Computed values

When a dangling-bond center As2O≡In• near the interface between HfO2 and an In-terminated InAs(001) substrate (0.3 Å into the InAs from interface 1, the upper cation-terminated (001) face of InAs against HfO2, total charge 0, reaction: In• + NH3 → In-NH2 + H) is calculated with r2SCAN+rVV10 (remark: one path at one site in one model; the released atom ends up bonded, not free; not checked against measurements), the relative energy of the transition state (zero: separated neutral dangling bond and NH3 gas molecule) is 1.38 eV and the energy change from the isolated neutral dangling bond and gaseous NH3 to the final state is 0.51 eV.
When an As dangling bond (backed by one Al, one Ga and one In) near the interface of Al2O3 on As-terminated In0.5Ga0.5As(001) (1.1 Å into the In0.5Ga0.5As from interface 1, the upper As-terminated (001) face of In0.5Ga0.5As against Al2O3, total charge 0, reaction: among the atoms of As• + NH3, a step that breaks As-As and N-H and forms As-H and As-N) is calculated with LC-ωPBE (remark: one path at one site in one model; a more direct path may be much lower; an end point may not be fully relaxed; not checked against measurements), the relative energy of the transition state (zero: separated neutral dangling bond and NH3 gas molecule) is 0.63 eV.
We ran HISS on a Si dangling bond (backed by one Ge, one O and one Si) near the interface of HfO2/SiO2 on Si0.5Ge0.5(001) strained to Si (0.7 Å into the Si0.5Ge0.5 from interface 1, the upper (001) face of Si0.5Ge0.5 against SiO2, total charge 0, reaction: Si• + NH3 → Si-NH2 + H) (remark: one path at one site in one model; the released atom ends up bonded, not free; more than one step, with one saddle converged; not checked against measurements) and found that its relative energy of the transition state (zero: separated neutral dangling bond and NH3 gas molecule) is 1.24 eV.
We ran LC-ωPBE on a Si dangling bond (backed by three C) near the interface of nitrided SiO2 on the polar faces of 4H-SiC (0.7 Å into the 4H-SiC from interface 1, the Si face, (0001), of 4H-SiC against nitrided SiO2, total charge 0, reaction: Si• + NH3 → Si-NH2 + H) (remark: one path at one site in one model; the bonds that change differ from those named; not checked against measurements) and found that its relative energy of the transition state (zero: separated neutral dangling bond and NH3 gas molecule) is 1.07 eV and its energy change from the isolated neutral dangling bond and gaseous NH3 to the final state is 0.55 eV.
When a Si dangling bond (backed by three Si, a centre of the Pb family) near the interface of Si(110)/SiO2 system (0.9 Å into the Si from interface 1, total charge 0, reaction: Si• + NH3 → Si-NH2 + H) is calculated with DFT-r2SCAN (remark: one path at one site in one model; the bonds that change differ from those named; the released atom ends up bonded, not free; not checked against measurements), the relative energy of the transition state (zero: separated neutral dangling bond and NH3 gas molecule) is 0.66 eV.
When a gallium dangling bond back-bonded to three nitrogen atoms near the interface of HfO2 with the (0001) surface of GaN (0.7 Å into the GaN from interface 1, the Ga face, (0001), of GaN against HfO2, total charge 0, reaction: Ga• + NH3 → Ga-NH2 + H) is calculated with r2SCAN+rVV10 (remark: one path at one site in one model; the released atom ends up bonded, not free; not checked against measurements), the relative energy of the transition state (zero: separated neutral dangling bond and NH3 gas molecule) is 0.77 eV.
When the •Ge≡Ge3 defect near the GeO2/Ge(001) interface (0.9 Å into the Ge from interface 1, total charge 0, reaction: among the atoms of Ge• + NH3, a step that breaks Ge-Ge and N-H and forms Ge-H and Ge-N) is calculated with LC-ωPBE (remark: one path at one site in one model; a more direct path may be much lower; an end point may not be fully relaxed; may include a change elsewhere in the stack; more than one step, with one saddle converged; not checked against measurements), the relative energy of the transition state (zero: separated neutral dangling bond and NH3 gas molecule) is 2.01 eV.
When a Ge dangling bond with two Ge and one Si back-bond near the SiO2/Si0.25Ge0.75(001) interface, the Si0.25Ge0.75 relaxed (0.5 Å into the Si0.25Ge0.75 from interface 2, total charge 0, reaction: Ge• + NH3 → Ge-NH2 + H) is calculated with r2SCAN+rVV10 (remark: one path at one site in one model; the bonds that change differ from those named; the released atom ends up bonded, not free; not checked against measurements), the relative energy of the transition state (zero: separated neutral dangling bond and NH3 gas molecule) is 0.60 eV and the energy change from the isolated neutral dangling bond and gaseous NH3 to the final state is 0.21 eV.
When near-interface trivalent germanium (two Ge back bonds, one O back bond), SiO2 on Ge(001) (0.6 Å into the Ge from interface 1, total charge 0, reaction: Ge• + NH3 → Ge-NH2 + H) is calculated with DFT-HSE06 (remark: one path at one site in one model; the bonds that change differ from those named; the released atom ends up bonded, not free; not checked against measurements), the relative energy of the transition state (zero: separated neutral dangling bond and NH3 gas molecule) is 1.84 eV and the energy change from the isolated neutral dangling bond and gaseous NH3 to the final state is 1.49 eV.